| compound | space group | case | method | remark | result |
|---|---|---|---|---|---|
| reaction Ru(dmpd)2* → Ru(CH3C(CH)CHC(CH2)CH3)(dmpd)* + H* on Ru(0001) precovered with 10.1 H per nm² | - | 1.59 nm² cell, dmpd: 2,4-dimethylpentadienyl | harmonic transition-state theory on rev-vdW-DF2 | this method missed its lab check on clean surfaces' barriers; the barrier may be too high, as the path starts above the reactants' lowest state; the search may have missed a lower arrangement of the layer; any barrier to entering the layer is left out; only an estimate, as no saddle converged; may be too fast, as any rise to the separated fragments isn't counted | decadic logarithm of the reactive sticking coefficient at 300 °C in the absence of blocking by the layer -1.1 |
| reconstructed clean β-Si3N4(0001) surface after replacement of 0.7 N atoms per nm² with 3 Cl each | - | reaction N(surface) + 3 HCl(g) → 3 Cl(surface) + NH3(g), 1.50 nm² cell | RPA@PBEsol//r2SCAN+rVV10 | not checked against measurements; a rebuilt layer, which a real surface needn't reach; its edge-sharing tetrahedra may be unusually reactive | integral reaction energy at this coverage, averaged from zero coverage -6.33 eV |
| near-interface oxygen vacancy in a-HfO2/a-In3GaZn2O8 | - | 0.1 Å into the amorphous HfO2 from interface 1 | r2SCAN | one site in one model; shallow levels aren't counted; a lower structure may be missing | most stable charge state over the full EF range of the a-In3GaZn2O8 bandgap 2 e |
| freestanding corundum-type Ga2O3 (α phase, R-3c) nanosheet with (0001) faces and a thickness of 6 cation layers | - | indexed on a 5.0 × 5.0 × 13.4 Å cell, with 1 HF taken up on each face per 22 Å² cell | one-shot HSE06 on r2SCAN+rVV10 orbitals and geometries | not checked against measurements; sensitive to the arrangement of H; the k-mesh can miss a band edge | electron affinity (EA) based on the bulk conduction band edge, averaged over the top and bottom surfaces 5.95 eV |
| unsupported 8-cation-layer (110) slab cleaved from ferroelectric o-HfO2 (Pca21) | - | polar axis c, at +3% biaxial strain, bare | HSE06 on r2SCAN+rVV10 geometries | not checked against measurements | surface energy γ (mean of both faces, relative to the equally strained crystal) 1.51 J/m²; E_rel (ref. bulk m-phase, P21/c, at zero strain) 600.2 meV per cation; E_rel of the parent bulk at equal strain (ref. unstrained bulk m-phase, P21/c) 144.5 meV per cation; unsigned vacuum potential jump ΔV_vac between opposite faces 0.00 eV |
| a-InGaZnO4 cooled at a rate of 270 × 10¹² K/s | - | O atom (bonded to 1 In, 1 Ga and 2 Zn; 2.82 Å from the defect) at an O vacancy (charge 0; the missing O was bonded to 2 In and 2 Zn; nearest metals Zn at 1.5 Å, Zn at 1.9 Å, In at 1.9 Å, In at 2.4 Å and Ga at 3.5 Å) | r2SCAN | not checked against measurements; a learned potential made the glass; with the core hole its sign may differ | O 1s binding energy shift without final-state effects, relative to the O average in the defect-free film 0.20 eV; ΔEB(O 1s, initial state) with respect to the same site in the defect-free cell 0.14 eV |
| InP | F-43m | interstitial Na at the coherent twin boundary on (111), a rotation twin, charge +1 | PBEsol on rescaled r2SCAN geometries (VASP) | not checked against measurements; uncertain by about 0.005 eV from the potential step across the fault | minimum segregation energy over sites in the planar fault, for the side of the polar fault on which the defect has the lower energy, negative if bound to the fault -0.288 eV |
| hydroxylated α-Al2O3(0001) surface with 15.3 bridging OH groups per nm² | - | band of the antisymmetric C-H stretch of CH3 bonded to Si (4 modes per cell) at the reacting site after the step O-H* + SiMe2(NMe2)2 → O-SiMe2(NMe2)* + HNMe2, 1.4 nm² cell | r2SCAN+rVV10 | the product may have lower forms | mean bond length ⟨r⟩ of the stretching bonds 1.094 angstrom; Cartesian interatomic force constant along the bond 30.0 eV/Å² |
| gaseous BH2Ph | - | name: phenylborane | binary-encounter-Bethe (BEB) theory on Hartree-Fock orbitals with an ωB97M-V threshold | not checked against measurements | Maxwell-averaged electron ionisation rate coefficient ⟨σv⟩ at Te = 2 eV 4.4e-16 m³/s; Maxwell-averaged electron ionisation rate coefficient ⟨σv⟩ at Te = 3 eV 3.3e-15 m³/s; Maxwell-averaged electron ionisation rate coefficient ⟨σv⟩ at Te = 5 eV 2e-14 m³/s; Maxwell-averaged electron ionisation rate coefficient ⟨σv⟩ at Te = 10 eV 1e-13 m³/s |
| SiH2F* -> SiH2* + F* on PtSi(011) with Si termination, in the b < a < c setting | - | - | rev-vdW-DF2 | - | TS F···Si distance (bond cleavage) 2.20 angstrom; magnitude of the imaginary frequency at the transition state in the rigid-slab approximation 112 1/cm; net Bader charge of the adsorbate at the transition state -0.15 e; zero-point energy correction to the forward activation energy -0.03 eV |
| gaseous Ir(NMe2)2⁺ | - | triplet, cation of: bis(dimethylamido)iridium | ωB97M-V//ωB97X-D3(BJ) | the singlet is spin-contaminated, so the true gap is probably about twice this; a ground state's spin is unsure | singlet–triplet splitting ΔEST (singlet minus triplet, no ZPE) 0.06 eV |
| wurtzite ZnO | P6_3mc | substitutional nitrogen impurity at the oxygen site next to hydrogen in an interstitial position (N(O)–H(i)), charge +1, spin 1/2, about Cs symmetry, nucleus: Zn with 3 O at 1.96 to 1.98 Å and 1 N at 1.98 Å, 1.98 Å from the atom with the most spin, mean of 2 alike | HSE06 | the isotropic part lacks core polarization | a_iso(⁶⁷Zn) -21.5 MHz; ⁶⁷Zn dipolar hyperfine coupling T (A∥ = a_iso + 2T) -2.09 MHz |
| W(110) (clean surface) | - | reaction Mo(cht)(CO)3 → Mo(cht)(CO)2* + CO* (Mo(cht)(CO)3 = tricarbonyl(cycloheptatriene)molybdenum) at a full inhibitor layer of 3-hexyne (bound by hexyne → C6H9* + ½ H2; 3.4 per nm²), 1.48 nm² cell | r2SCAN+rVV10 | not checked against measurements; an unconfirmed saddle | ETS relative to the separated reactants 1.27 eV; activation energy Ea referenced to the adsorbed state 1.90 eV; inhibitor-induced shift in transition-state energy (inhibited minus uninhibited surface, each at its best site) 7.35 eV |
| MgO | Fm-3m | cleavage on the (311) plane, cut between atomic planes 0.63 Å apart, with O outermost on one side and Mg on the other | r2SCAN | - | number of broken bonds per unit area 34.3 per nm²; longitudinal elastic constant normal to the plane 349 GPa |
| Ni5Al3 | Cmmm | nickel-on-aluminum antisite (Ni(Al)), the 4j Al site, with the a axis shorter than b | r2SCAN + dilute-defect thermodynamics | not checked against measurements | low-T effective defect formation energy, E_f^eff, for the on-stoichiometry crystal 1.02 eV |
| an isolated pair of neutral Rb and Nb atoms | - | lowest electronic state found, relative to the separate atoms | scalar-relativistic LDA | not checked against measurements | energy relative to the separated atoms at R = 1.3 Å 57.08 eV; energy relative to the separated atoms at R = 1.4 Å 37.78 eV; energy relative to the separated atoms at R = 1.5 Å 24.92 eV; energy relative to the separated atoms at R = 1.6 Å 16.27 eV; energy relative to the separated atoms at R = 1.8 Å 6.533 eV; energy relative to the separated atoms at R = 2 Å 2.285 eV |
| periodic bulk crystal of CoCl2 | R-3m | etch reaction CoCl2(s) + en(g) → CoCl2(en)(g) (en = ethylenediamine) | r2SCAN+rVV10 | - | overall reaction energy per removed atom 0.11 eV |
| Si2=N• dangling bond near the Si3N4/polar GaN interfaces | - | 2.7 Å into the amorphous Si3N4 from interface 1, the Ga face, (0001), of GaN against Si3N4, total charge 0, reaction: N-H + H′2 → N-H′ + HH′ | r2SCAN | one path at one site in one model; the bonds that change differ from those named; more than one step, with one saddle converged; not checked against measurements | ΔETS relative to a lone neutral passivated DB and H2 gas 2.11 eV |
| the transition state of the gas-phase abstraction Ni(acac)2 + CH3 → Ni(CH3C(O)CHC(CH2)O)(acac) + CH4 | - | quartet path; acac: acetylacetonate | ωB97X-D3(BJ) | - | breaking C–H bond length 1.29 angstrom; Mayer bond order of the breaking C–H bond 0.56; r(C–H) for the bond being formed 1.40 angstrom; Mayer bond order of the forming C-H bond 0.49 |
| Co(cyclo[C(CHCH3)CHCHCHCH]) adsorbed on Al/Co-terminated CoAl(110) | - | - | RPBE//rev-vdW-DF2 | the same calculation in rev-vdW-DF2 missed its lab check; the program warned about an electronic state | energy of formation from Co(s), CH4(g) and H2(g) 8.47 eV |
| a free-standing (101) film of 4 cation layers cut from polar orthorhombic (Pca21) Hf0.5Zr0.5O2 | - | polar axis c, Hf and Zr in alternate planes, with 1 × (F⁻ added on the positive face and O replaced by F on the negative face) per 37 Å² cell | HSE06 on r2SCAN+rVV10 geometries | not checked against measurements; the k-mesh can miss a band edge | χ (bulk CBM, P⁺ surface) 2.31 eV; χ (bulk CBM, P⁻ surface) 3.27 eV |
| bare germanium (001) wafer surface, 2×1 reconstructed | - | reaction AsH2C(CH3)3(g) → AsHC(CH3)3* + H* (dissociative adsorption) at neighbouring atoms of two dimers in one row (bare Ge and bare Ge), 2.56 nm² cell | transition-state theory on rev-vdW-DF2//r2SCAN+rVV10 | r2SCAN+rVV10 missed its lab check on barriers | log10 of the rate constant in s⁻¹ from the adsorbed state at 300 °C 8.1; log10 of the rate constant in s⁻¹ from the adsorbed state at 400 °C 8.8; log10 of the rate constant in s⁻¹ from the adsorbed state at 500 °C 9.3 |
| the gas-phase ion-pair formation e⁻ + CH2NHMe → MeN=CH2⁺ + H⁻ + e⁻ | - | parent molecule: methylaminomethyl radical | CCSD(T)//ωB97X-D3(BJ) | not checked against measurements | thermodynamic threshold energy at 0 K 9.81 eV |
| neutral Ge atom interacting with a neutral Pd atom in vacuum | - | lowest electronic state found, relative to the separate atoms | scalar-relativistic r2SCAN | not checked against measurements | energy relative to the separated atoms at R = 0.3 Å 9154.5 eV; energy relative to the separated atoms at R = 0.35 Å 6111.8 eV; energy relative to the separated atoms at R = 0.4 Å 4265.6 eV; energy relative to the separated atoms at R = 0.45 Å 3081.6 eV; energy relative to the separated atoms at R = 0.5 Å 2198.5 eV; energy relative to the separated atoms at R = 0.6 Å 1165.2 eV |